[r²SCAN+U] RaMoO4 (P21/c), temperature: 300: lattice thermal conductivity along c at 300 K by the Boltzmann equation in r2SCAN+U = 0.60 W/(m K)
[r2SCAN] Os₄Ge₃Si (No. 146): shear modulus = 76 GPa, Young's modulus = 204 GPa
[HSEsol] Ge₁₁Si₃Se₂₀S₈ (No. 16): energy of formation = -0.37 eV/atom
[r²SCAN+rVV10] Ag₂MgSnTe₄ (No. 82): volume = 33.0 Å³/atom
[r2SCAN] Mn2Al9C5N (P3m1): shear modulus = 87 GPa, Young's modulus = 212 GPa
[r²SCAN, with independent particles] SrIn₂As₂ (No. 194): film's extinction coefficient k at 365 nm = 2.57, film's refractive index n at 365 nm = 3.86
[r²SCAN+U] FeNbO₄ (No. 18): largest atomic moment = 3.91 μB, magnetisation = 0.00 T, lead of parallel spins over the best other order = -126 meV per magnetic atom
[r2SCAN] Rb3TlO3 (C2/m): volume = 22.8 Å³/atom
[r²SCAN+rVV10] (101)-oriented ZrF₄·3H₂O surface (No. 2): ionization energy = 8.40 eV
[r²SCAN+rVV10] (SF₃)(BF₄) (No. 144), (101̄0)-oriented surface (remark: perhaps lowered by a distortion): surface energy = 0.18 J/m2
[r²SCANh] CsReO₄ (No. 88): calculated least direct gap = 5.80 eV, density = 4.95 g/cm³, energy above competing phases = -204 meV/atom; vs lab value: CsReO4 (orthorhombic H0_4, Pnma): density = 4.99 g/cm³
[rev-vdW-DF2] BN (No. 166): net moment = 0.00 μB/atom
[r2SCAN] MgNiSi (No. 62): bulk modulus = 118 GPa
[HSE06] ZrNb2WO4(AsO4)4 (I4): complexity factor of the holes in HSE06 = 3.3, hole mass in HSE06, in the lightest direction = 2.96 mₑ, hole mass in HSE06, in the heaviest direction = 6.23 mₑ, least vertical distance from the holes' band to the next, near its edge, in HSE06 = 0.01 eV, assured complexity factor of the holes in HSE06 = 2.3, assured density-of-states mass of the holes in HSE06 = 6.16 mₑ
[r2SCAN] (100)-oriented TlBaLaSc₂Se₂S₄ surface (No. 65): ionization energy = 4.91 eV
[PBEsol] PtIr₂O₆ (No. 136): shear modulus = 85 GPa, Young's modulus = 232 GPa